First-principles data

Compound, Symmetry, System, Theory, Remark, Result
CuVF6, R-3, -, PBEsol, -, modulus of rigidity (Hill average) 21.32 GPa; Hill Young's modulus EH 50.78 GPa; elastic constant C11 47.03 GPa; elastic constant C12 1.94 GPa; elastic constant C13 24.26 GPa
V3RuNi3Si5, R3m, -, MACE-MPA-0 (machine-learned potential), -, modulus of rigidity (Hill average) 30.29 GPa; Hill Young's modulus EH 84.14 GPa; elastic constant C11 155.8 GPa; elastic constant C12 94.78 GPa; elastic constant C13 116.6 GPa; elastic constant C33 182.3 GPa
TiBi, P213, -, PET-OMAD-S (machine-learned potential), -, modulus of rigidity (Hill average) 33.39 GPa; Hill Young's modulus EH 89.17 GPa; elastic constant C11 163.3 GPa; elastic constant C12 53.63 GPa; elastic constant C44 23.68 GPa; Poisson's ratio from the Hill-averaged bulk and shear moduli 0.335
TiNi5Cu10, Cmmm, -, EAM (force field), -, modulus of rigidity (Hill average) 56.49 GPa; Hill Young's modulus EH 146.1 GPa; Poisson's ratio from the Hill-averaged bulk and shear moduli 0.293; polycrystalline longitudinal elastic wave velocity vl 4.736 km/s; polycrystalline transverse sound velocity 2.562 km/s; elastic Debye temperature θD 374.1 K
FePd5Sb, P4/mmm, -, MACE-MPA-0 (machine-learned potential), -, modulus of rigidity (Hill average) 52.74 GPa; Hill Young's modulus EH 140.2 GPa; elastic constant C11 183.9 GPa; elastic constant C12 100.8 GPa; elastic constant C13 120.0 GPa; elastic constant C33 180.0 GPa
Cs2LiCrH6, P-3m1, -, PBEsol, -, modulus of rigidity (Hill average) 9.97 GPa; Hill Young's modulus EH 25.08 GPa; elastic constant C11 34.35 GPa; elastic constant C12 13.16 GPa; elastic constant C13 0.65 GPa; elastic constant C33 58.06 GPa
BiGa2FeO6, R3, on the lattice of BiIn2FeO6, MACE-MPA-0 (machine-learned potential), doubtful, modulus of rigidity (Hill average) 28.75 GPa; Hill Young's modulus EH 78.78 GPa; Poisson's ratio from the Hill-averaged bulk and shear moduli 0.370; polycrystalline longitudinal elastic wave velocity vl 4.753 km/s; polycrystalline transverse sound velocity 2.157 km/s; elastic Debye temperature θD 304.5 K
V5MoRu4, P4/mmm, -, MACE-MPA-0 (machine-learned potential), -, modulus of rigidity (Hill average) 77.82 GPa; Hill Young's modulus EH 210.5 GPa; elastic constant C11 318.3 GPa; elastic constant C12 210.7 GPa; elastic constant C13 187.4 GPa; elastic constant C33 328.5 GPa
Pd5Au, C2/m, -, EAM (force field), -, modulus of rigidity (Hill average) 43.10 GPa; Hill Young's modulus EH 120.0 GPa; Poisson's ratio from the Hill-averaged bulk and shear moduli 0.392; polycrystalline longitudinal elastic wave velocity vl 4.257 km/s; polycrystalline transverse sound velocity 1.795 km/s; elastic Debye temperature θD 244.6 K
MgScAlHfO6, R3, using the MgAlGaHfO6 cell parameters, MACE-MPA-0 (machine-learned potential), -, modulus of rigidity (Hill average) 95.19 GPa; Hill Young's modulus EH 247.3 GPa; elastic constant C11 363.4 GPa; elastic constant C12 164.5 GPa; elastic constant C13 127.8 GPa; elastic constant C33 294.7 GPa
Zn4SSeTe2, I-42m, -, Stillinger-Weber (force field), -, modulus of rigidity (Hill average) 32.87 GPa; Hill Young's modulus EH 87.01 GPa; elastic constant C11 121.9 GPa; elastic constant C12 73.37 GPa; elastic constant C13 62.68 GPa; elastic constant C33 103.7 GPa
K2CuAuC4, P4/mmm, using the Rb2CuAuC4 cell parameters, PBEsol, -, modulus of rigidity (Hill average) 15.39 GPa; Hill Young's modulus EH 39.04 GPa; elastic constant C11 19.03 GPa; elastic constant C12 3.50 GPa; elastic constant C13 -0.62 GPa
CoPd5, C2/m, -, EAM (force field), -, modulus of rigidity (Hill average) 58.09 GPa; Hill Young's modulus EH 159.1 GPa; Poisson's ratio from the Hill-averaged bulk and shear moduli 0.370; polycrystalline longitudinal elastic wave velocity vl 4.941 km/s; polycrystalline transverse sound velocity 2.247 km/s; elastic Debye temperature θD 311.3 K
Cd2Nb2O7 (cadmium niobate), C2/m, -, MACE-MPA-0 (machine-learned potential), -, modulus of rigidity (Hill average) 15.27 GPa; Hill Young's modulus EH 42.73 GPa; Poisson's ratio from the Hill-averaged bulk and shear moduli 0.399; polycrystalline longitudinal elastic wave velocity vl 4.341 km/s; polycrystalline transverse sound velocity 1.778 km/s; elastic Debye temperature θD 236.2 K
BiBr2I, C2/m, -, MACE-MPA-0+D3(BJ) (machine-learned potential), -, modulus of rigidity (Hill average) 4.74 GPa; Hill Young's modulus EH 12.14 GPa; Poisson's ratio from the Hill-averaged bulk and shear moduli 0.282
Rb2PbTe2, Ibam, -, PET-OMat-S (machine-learned potential), -, modulus of rigidity (Hill average) 3.56 GPa; Hill Young's modulus EH 9.77 GPa; Poisson's ratio from the Hill-averaged bulk and shear moduli 0.372; polycrystalline longitudinal elastic wave velocity vl 2.011 km/s; polycrystalline transverse sound velocity 0.907 km/s; elastic Debye temperature θD 83.44 K
Zn6IrPt, P4/mmm, -, SevenNet-l3i5 (machine-learned potential), -, modulus of rigidity (Hill average) 26.40 GPa; Hill Young's modulus EH 74.54 GPa; elastic constant C11 160.5 GPa; elastic constant C12 138.5 GPa; elastic constant C13 124.7 GPa; elastic constant C33 172.5 GPa
MnPtCo2, P4/mmm, -, SevenNet-l3i5 (machine-learned potential), -, modulus of rigidity (Hill average) 85.51 GPa; Hill Young's modulus EH 214.3 GPa; elastic constant C11 248.8 GPa; elastic constant C12 174.8 GPa; elastic constant C13 86.36 GPa; elastic constant C33 173.3 GPa
CaLiAs, P-6m2, -, PET-OMAD-S (machine-learned potential), -, modulus of rigidity (Hill average) 30.62 GPa; Hill Young's modulus EH 74.70 GPa; elastic constant C11 108.1 GPa; elastic constant C12 29.64 GPa; elastic constant C13 9.19 GPa; elastic constant C33 92.08 GPa
In2PbC, P63/mmc, using the In2SnC cell parameters, PET-OMAD-S (machine-learned potential), -, modulus of rigidity (Hill average) 33.50 GPa; Hill Young's modulus EH 88.28 GPa; elastic constant C11 146.5 GPa; elastic constant C12 57.29 GPa; elastic constant C13 47.68 GPa; elastic constant C33 130.4 GPa
Ru6Al5Si, Cmmm, -, SevenNet-l3i5 (machine-learned potential), -, modulus of rigidity (Hill average) 71.19 GPa; Hill Young's modulus EH 192.5 GPa; Poisson's ratio from the Hill-averaged bulk and shear moduli 0.352; polycrystalline longitudinal elastic wave velocity vl 6.266 km/s; polycrystalline transverse sound velocity 2.992 km/s; elastic Debye temperature θD 421.9 K
Rb2CuAuC4, P4/mmm, -, r2SCAN, -, modulus of rigidity (Hill average) 16.17 GPa; Hill Young's modulus EH 41.93 GPa; elastic constant C11 27.34 GPa; elastic constant C12 15.65 GPa; elastic constant C13 0.75 GPa
Rb2BaPb2Te4, C2/m, -, PET-OMat-S (machine-learned potential), -, modulus of rigidity (Hill average) 6.89 GPa; Hill Young's modulus EH 17.66 GPa; Poisson's ratio from the Hill-averaged bulk and shear moduli 0.280; polycrystalline longitudinal elastic wave velocity vl 2.087 km/s; polycrystalline transverse sound velocity 1.153 km/s; elastic Debye temperature θD 108.5 K
Ca2Au3Ga, R-3m, -, SevenNet-l3i5 (machine-learned potential), -, modulus of rigidity (Hill average) 15.58 GPa; Hill Young's modulus EH 43.33 GPa; elastic constant C11 84.43 GPa; elastic constant C12 50.96 GPa; elastic constant C13 53.47 GPa; elastic constant C33 118.3 GPa
BaNbF6, Fm-3m, -, PET-MAD-S 1.6 (machine-learned potential), -, modulus of rigidity (Hill average) 11.25 GPa; Hill Young's modulus EH 31.05 GPa; elastic constant C11 94.99 GPa; elastic constant C12 17.39 GPa; elastic constant C44 3.20 GPa; Poisson's ratio from the Hill-averaged bulk and shear moduli 0.380
CoPt6Al, P4/mmm, -, EAM (force field), -, modulus of rigidity (Hill average) 68.92 GPa; Hill Young's modulus EH 189.9 GPa; elastic constant C11 332.4 GPa; elastic constant C12 230.4 GPa; elastic constant C13 226.3 GPa; elastic constant C33 309.0 GPa
CaAgPb2, P4/nmm, -, HSE12, -, modulus of rigidity (Hill average) 10.67 GPa; Hill Young's modulus EH 29.54 GPa; elastic constant C11 54.44 GPa; elastic constant C12 38.19 GPa; elastic constant C13 35.47 GPa; elastic constant C33 55.37 GPa
Ca6Al2O, Fm-3m, using the Ca6In2O cell parameters, SevenNet-l3i5 (machine-learned potential), -, modulus of rigidity (Hill average) 14.29 GPa; Hill Young's modulus EH 36.20 GPa; elastic constant C11 39.17 GPa; elastic constant C12 19.24 GPa; elastic constant C44 18.19 GPa; Poisson's ratio from the Hill-averaged bulk and shear moduli 0.267
Zr2VNiGe2, P-4m2, -, PBEsol, -, modulus of rigidity (Hill average) 77.69 GPa; Hill Young's modulus EH 200.0 GPa; elastic constant C11 227.9 GPa; elastic constant C12 141.5 GPa; elastic constant C13 97.50 GPa; elastic constant C33 281.8 GPa
AlB2N2P, P3m1, -, PET-MAD-S 1.6 (machine-learned potential), -, modulus of rigidity (Hill average) 139.9 GPa; Hill Young's modulus EH 344.2 GPa; elastic constant C11 376.3 GPa; elastic constant C12 153.2 GPa; elastic constant C13 74.23 GPa; elastic constant C33 565.0 GPa
Hg3ZnS2Se2, P3m1, -, MACE-MPA-0 (machine-learned potential), -, modulus of rigidity (Hill average) 12.86 GPa; Hill Young's modulus EH 35.13 GPa; elastic constant C11 57.03 GPa; elastic constant C12 36.45 GPa; elastic constant C13 31.15 GPa; elastic constant C33 85.69 GPa
MoMnFeZn, F-43m, -, PET-OMat-S (machine-learned potential), -, modulus of rigidity (Hill average) 81.17 GPa; Hill Young's modulus EH 214.9 GPa; elastic constant C11 265.4 GPa; elastic constant C12 172.7 GPa; elastic constant C44 118.1 GPa; Poisson's ratio from the Hill-averaged bulk and shear moduli 0.324